crystal, space group, functional, volume [Å³/atom]
AgCd₂GaO₄, I4̄2m, r²SCAN, 14.8
Rb₂NaCoF₆, Immm, r2SCAN+U, 14.8